Computed values

tetragonal Zr₂Cu, r2SCAN-relaxed structure / LAK (remark: the lattice has imaginary phonons at 295 K in one or more functionals) / areal ballistic conductance for transport normal to the (001) plane 0.328 ×10¹⁵ S/m² / areal ballistic conductance for transport normal to the (100) plane 0.485 ×10¹⁵ S/m² / areal ballistic conductance for transport normal to the (110) plane 0.468 ×10¹⁵ S/m² / areal ballistic conductance for transport normal to the (101) plane 0.476 ×10¹⁵ S/m² / areal ballistic conductance for transport normal to the (111) plane 0.467 ×10¹⁵ S/m²
gas-phase dissociation HfEtCl2⁻ → HfCl2⁻ + C2H5 / ωB97M-V//ωB97X-D3(BJ) (remark: not checked against measurements) / ΔE of dissociation at 0 K 2.58 eV
amorphous Al2O3, reaction Al-O + HF → Al-F + H-O of one molecule with one Al-O bond, at one 1.85 Å bond picked for a low transition state, with the attacked Al bonded to 5 O, and the leaving O to 3 Al at angles of 92° and 145° to the bond / r2SCAN+rVV10 (remark: not checked against measurements; a learned potential made the glass; the search is unsure in glasses with a metal) / ΔE(free molecule + empty glass → pre-reaction complex) -0.55 eV
bare Cu(111) surface, Cl atom (bonded to Mo, and to 2 Cu of the surface) of intact adsorbed MoO2Cl2, surface coverage 1.14 nm⁻² / r2SCAN ΔSCF on r2SCAN+rVV10 geometries (remark: not checked against measurements; partly dissociated, with a bond stretched by over 18%; at best metastable, as a reacted form is lower) / ΔE_B(Cl 2p3/2) relative to Mo-bonded Cl in MoO₂Cl₂ gas with the surface's pre-adsorption work function added -3.51 eV / ΔBE_initial(Cl 2p3/2) vs. Cl bonded to Mo in MoO₂Cl₂(g), with Φ of the adsorbate-free surface added -0.62 eV / electronic relaxation part of the work-function-corrected chlorine 2p3/2 XPS shift vs. Cl attached to Mo in MoO₂Cl₂ vapour (Φ of the adsorbate-free surface added) -2.89 eV
interstitial O at the Σ7 (321)[-111] symmetric tilt grain boundary in CsCl-type NiAl, most stable site, solute coverage of 1 atom per 0.92 nm² / r²SCAN / shortest O-Al distance from the solute 1.81 angstrom / shortest O-Ni distance from the solute 1.93 angstrom / Voronoi polyhedral volume of the O solute atom 9.3 Å3
electron-impact cracking of MnI(CO)₄ gas to Mn(CO)₄⁺ + I + 2e⁻ / B2GP-PLYP-D3(BJ)//ωB97X-D3(BJ) (remark: not checked against measurements; a ground state's spin is unsure) / thermochemical reaction threshold ΔE(0 K) 10.77 eV
gaseous Ti(NMe2)3(OPh) / PBE0-D3(BJ) / molecular dipole moment 2.09 D / energy of the highest-lying occupied molecular orbital -6.01 eV / calculated E_gap (HOMO-LUMO) 5.34 eV / zero-point vibrational energy 892.0 kJ mol⁻¹ / S° at T = 298 K 646 J/(mol K) / strongest infrared absorption peak, harmonic wavenumber 2976 cm-1
amorphous InGaZnO₄, In atom (with a share of the trapped electrons; neighbours O at 2.13, 2.15, 2.17 and 2.22 Å; nearest metal Ga at 2.74 Å; 5.53 Å from the defect) at interstitial H (charge -1; as a hydroxyl; nearest metals Ga at 2.5 Å, Ga at 2.7 Å, In at 2.7 Å, Zn at 2.7 Å and Ga at 2.8 Å) / r²SCAN (remark: a learned potential made the glass; it may ionize in a larger cell; metals trap two of the electrons, and in HSE06 such forms are almost never as stable as charge +1; includes a lasting rearrangement of the glass) / additional s electron count in the atom's sphere compared with its defect-free value 0.06
sp²-bonded amorphous phase of BN, one H2 molecule, TS geometry at one supercell's bottleneck, ringed by 9 B and 9 N atoms and centred 2.15 Å from the nearest atom of the empty host, with a closest H–N contact of 1.96 Å / r2SCAN+rVV10 (remark: the glass is a bond-switching model; for the intact gas, which may also react with the glass) / atoms-in-molecules (AIM) net molecular charge -0.03 e / internuclear distance of the molecule's bond 0.742 angstrom / maximum displacement d_max of any glass atom 0.18 angstrom / host strain energy 0.13 eV
an isolated pair of neutral Cr and Ni atoms, lowest electronic state found, head-on collision, by centre-of-mass energy / scalar-relativistic MP2 (remark: not checked against measurements) / turning-point distance for a collision energy of 100 eV 0.912 angstrom / turning-point distance for a collision energy of 300 eV 0.707 angstrom / turning-point distance for a collision energy of 1000 eV 0.516 angstrom / turning-point distance for a collision energy of 3000 eV 0.3597 angstrom
In2O3 (Ia-3) with Ga on 6.25% of the In sites (1.9×10²¹ cm⁻³), periodic array of neutral dopants, site beside 6 O, at the undoped r2SCAN lattice, a competing form, moved to the site beside 6 O, site symmetry 2 / r²SCAN (remark: not checked against measurements) / energy relative to the preferred form with site symmetry -3 0.11 eV / mean NN distance d_NN of Ga 2.070 angstrom / minimum nearest-neighbour distance of Ga 2.001 angstrom / maximum nearest-neighbor (NN) distance d_max of Ga 2.138 angstrom / off-site displacement of the gallium atom 0.01 angstrom
zinc-blende InP (F-43m), Ga on In's site, neutral, 1e20 defects/cm³ / r2SCAN + T-matrix and Boltzmann transport (remark: this method missed its lab check) / reduction in lattice thermal conductivity at room temperature 39 % / additional thermal resistivity at room temperature 9.8 m K/kW
vacancy-compensated Sr-doped Pca2₁ HfO₂, Sr on 3.12% of cation sites and vacancies on 1.56% of O sites, -2% biaxially strained (001) film, disorder represented by a single Hf₃₁SrO₆₃ SQS, concerted polarization flip, polar and spacer layers exchanging roles / r2SCAN+rVV10 (remark: not checked against measurements) / ferroelectric switching energy barrier 88.5 meV per formula unit / total energy change on polarization reversal with the dopant configuration frozen 29.3 meV per formula unit / P_s along c (ΔP/2) 55.7 μC/cm2
interstitial oxygen at an asymmetric 77° grain boundary in hexagonal close-packed ruthenium, boundary planes (9 5̄ 4̄ 3̄)/(3̄ 8 5̄ 7̄), MLFF-screened site, rank 35 out of 116 counting from the most stable, areal solute concentration 1.09 atoms/nm² / r²SCAN (remark: not checked against measurements; the solute changed the boundary's structure; it moved off that site as it relaxed) / E_seg relative to the most stable site in bulk Ru (negative if bound) -1.33 eV
H₂/Al₃Ti(110) (Al-terminated) / detailed balance with unit sticking on rev-vdW-DF2 (remark: this method missed its lab check on binding energies) / log10(k_des/s⁻¹) at 200 °C 11.3 / log10(k_des/s⁻¹) at 300 °C 11.2 / log10(k_des/s⁻¹) at 400 °C 11.1
tungstenite (WS₂) (P6₃/mmc), Rh_{W} / HSE06 (remark: a charge may not be stable) / highest thermodynamically stable charge state 1 e
aqueous cleavage of the Si-N bond of Si(SiH3)(NH2)2-NHSiH3 (a cluster model of silicon-rich nitride) by HF2⁻, 3 extra explicit H2O, [etchant] = 1 M, associative pathway / ωB97M-V/C-PCM//B3LYP-D4 (remark: this method missed its lab check) / relative Gibbs energy of the pre-reactive complex (25 °C, separated reactants as zero) 45.9 kJ mol⁻¹ / ΔG of TS1 for Si-F bond formation at 25 °C with respect to the separate reactants 52.7 kJ mol⁻¹ / ΔG(INT1, adduct) at 25 °C relative to separated reactants -18.6 kJ mol⁻¹ / ΔG of TS2 vs. separated reactants (Si–F formation, 25 °C) 36.5 kJ mol⁻¹ / G_rel of intermediate 2 (adduct, 25 °C, reference: reactants at infinite separation) 11.2 kJ mol⁻¹ / relative Gibbs energy of the third transition state (hydrogen transfer, 25 °C, separated reactants = 0) 33.2 kJ mol⁻¹
SO₃²⁻(aq), singlet; ligand, in any protonation state: sulfite / B3LYP-D4/C-PCM with no outer waters / ZPE 24.2 kJ mol⁻¹
gas-phase dissociative electron attachment e⁻ + ZrCp2Cl → ZrCp2 + Cl⁻ / PBE0-D3(BJ)//ωB97X-D3(BJ) (remark: not checked against measurements) / thermochemical reaction threshold ΔE(0 K) 1.64 eV
Al1 As1, Mgᵢ, charge +2, defect conc. 1E20 cm-3, w/o free-carrier scattering / PBEsol (partly with r2SCAN force constants) + T-matrix and Boltzmann transport (remark: the same calculation in r2SCAN missed its lab check on dopants that give free carriers; the defect's scattering is probably a little low) / k_L (T = 200 K) 62.5 W m⁻¹ K⁻¹ / k_L (T = 400 K) 32.0 W m⁻¹ K⁻¹ / k_L (T = 600 K) 21.4 W m⁻¹ K⁻¹
TaCl₃Br + Cl⁻ channel of DEA to gaseous TaCl₄Br / r2SCAN-D4//ωB97X-D3(BJ) (remark: not checked against measurements) / thermochemical reaction threshold ΔE(0 K) 0.18 eV
cubic BAs, V_{B}, spin state with total moment 3 μB for defect charge 0 and 2 μB for defect charge -1 / HSE06 (remark: the spin is unsure) / mass-weighted atomic displacement between the relaxed 0 and -1 charge states 1.79 amu^½ Å / peak atomic displacement for the 0/-1 charge-state pair 0.09 angstrom
NH₂/NH-terminated amorphous Si₃N₄ (4.3 NH₂/nm², 4.3 NH/nm²), reaction N-H* + Ru(EtCp)2 → N-Ru(EtCp)* + EtCpH (Ru(EtCp)2 = bis(ethylcyclopentadienyl)ruthenium) at a full inhibitor layer of butanoic acid (bound by nPrCOOH + NH2* → C4H7O2* + NH3; 4.3 per nm²), surface cell area 1.16 nm² / ωB97M-V//r2SCAN+rVV10 (remark: not checked against measurements; from a constrained structure, not a true saddle; its edge-sharing tetrahedra may be unusually reactive; one patch of a glass that a learned potential made; the slab has a lower form) / E_TS − E(separated reactants) 5.57 eV / reaction barrier from the adsorbed state 6.55 eV / E_TS(inhibited) − E_TS(uninhibited), each at its best site 3.58 eV
(Ca, Ti)-codoped w-GaN with Ca on 8.33% and Ti on 8.33% of cation sites, (0001) growth plane, +2% biaxial strain, disorder represented by a single quasi-random Ga₄₀Ca₄Ti₄N₄₈ supercell / r2SCAN+rVV10 / density 5.441 g/cc / effective polar phonon frequency perpendicular to c 500 cm-1 / ω_eff,∥ of the polar phonons (∥ c) 458 cm-1
amorphous Ta₂O₅ substrate (OH density 4.7/nm²) after the Ru(EtCp)2 precursor chemisorbs on O-H* and loses one ligand as EtCpH to leave O-Ru(EtCp)*, reaction Ru(EtCp)* + H2 → RuH* + EtCpH, surface cell area 1.27 nm² / HSE06-D3(BJ)//r2SCAN+rVV10 (remark: not checked against measurements; one patch of a glass that a learned potential made; other bonds change too; the slab has a lower form) / adsorbed-product state energy with respect to the isolated reactants 0.20 eV
HCl-adsorbed anatase TiO₂(101) (1.7 HCl/nm², initially bare), 1.16 nm² supercell / RPBE//r2SCAN+rVV10 / ΔE_vac vs. the unmodified surface (referenced to the potential deep in the slab) 0.47 eV
gaseous AgCl(NH3)⁺, doublet, cation of: amminechlorosilver / ωB97X-D3(BJ) / zero-point energy 1.066 eV / lowest vibrational frequency in the harmonic approximation 48 cm-1 / max. harmonic vib. freq. 3588 cm-1
gaseous SnMe2Cl2 / PBE0-D3(BJ) / Sn-C internuclear separation (center-ligand) 2.121 angstrom / Sn-Cl internuclear separation (center-ligand) 2.337 angstrom / intrinsic atomic orbital charge on the central Sn 1.28 e / net atomic charge of the central tin atom by Bader partitioning 1.80 e
CH₃C(CH)N* + O* → CH₃C(C)N* + OH* on Co(0001) / harmonic transition-state theory on r2SCAN+rVV10//rev-vdW-DF2 (remark: the same calculation in rev-vdW-DF2 missed its lab check on barriers) / log10 of the forward rate constant in site⁻¹ s⁻¹ at 200 °C and unit coverages 0.9 / log10 of the forward rate constant in site⁻¹ s⁻¹ at 300 °C and unit coverages 3.1 / log10 of the forward rate constant in site⁻¹ s⁻¹ at 400 °C and unit coverages 4.6 / log10 of the reverse rate constant in s⁻¹ at 300 °C, per site at unit coverages 6.5
gas-phase reaction Sn(NH2)(NMe2)3 → Sn(NMe2)3 + NH2 / PBE0-D3(BJ) (remark: not checked against measurements) / bond dissociation energy at 298 K (as an enthalpy) 272.4 kJ mol⁻¹ / ΔS of reaction at T = 298 K and p = 1 bar 157 J/(mol K)
Sn(NMe2)4 adsorbed on Si(100)-(2×1), with one Cl on each dimer atom, intact molecule, surface coverage 0.85 nm^-2 / HSE06-D3//r2SCAN+rVV10 (remark: not checked against measurements; the gap nearly closes, so it's sensitive to the cell and method; at best metastable, as a reacted form is lower in r2SCAN+rVV10) / E_ads (negative for stable adsorption) -0.62 eV
(411) twin plane boundary in C11b-phase WSi₂ / r²SCAN / smallest distance between two Si atoms 2.25 angstrom / minimum Si-W internuclear distance 2.45 angstrom / smallest distance between two W atoms 2.72 angstrom